Compound & Space group & Method & Volume [Å³ per atom] \\
\hline
KCuPdS5 & P21/m & r2SCAN & 21.4 \\